First-principles data

formula	case	method	remark	Ru 3d5/2 relative binding energy (substrate line set to zero) [eV]
clean (110) surface of RuAl	surface Ru atom (bonded to 6 Al and 4 Ru, and to Zn of the adsorbate; level with the adsorbate-free surface's top heavy atom; one of 2 alike) beside reacted ZnEt2 (split into C2H5Zn (on Ru) and C2H5 (on Ru)), coverage 1.00 × 10¹⁴ cm⁻²	PBEsol ΔSCF on r2SCAN+rVV10 geometries	its lab check passed, but had no case like this; other products may be lower	-0.13